Computed values

TASK gives interstitial Si near the interface of SiO2 on Si3N4 (2.4 Å into the amorphous Si3N4 from interface 1, bonded to 2 N + 1 O + 1 Si at charge +2, bonded to 2 N + 1 Si at charge -2) (remark: one site in one model; includes a wider rearrangement of the stack; the defect moves or rebonds away from this site; its depth differs with its charge; the same calculation in HSE06 missed its lab check) a Fermi level above the amorphous Si₃N₄ VBM at which charge states 0 and -2 have equal formation energy of 3.06 eV.